First-principles data

At the TASK level, Se-decorated O vacancy near the interface of amorphous Al$_{2}$O$_{3}$ on amorphous InGaZnO$_{4}$ (within non-crystalline Al$_{2}$O$_{3}$, 0.6 Å from interface no. 1) (remark: one site in one model; the passivant doesn't stay bonded at the defect; includes a wider rearrangement of the stack; its depth differs with its charge; the same calculation in HSE06 missed its lab check) shows a thermodynamic transition level ε(+4/+2) relative to the valence band maximum of amorphous InGaZnO$_{4}$ of 0.74 eV.
At the DFT (r2SCAN) level, an O vacancy with added H near the interface of amorphous SiO2 on amorphous InGaZnO4 (6.4 Å into the amorphous InGaZnO4 from interface 1) (remark: one site in one model; one charge is only metastable; the glass itself may hold the carrier; the passivant doesn't stay bonded at the defect; includes a wider rearrangement of the stack; an unsure charge correction; the same calculation in HSE06 missed its lab check) shows a thermodynamic transition level ε(+3/+1) relative to the valence band maximum of amorphous InGaZnO$_{4}$ of 2.06 eV.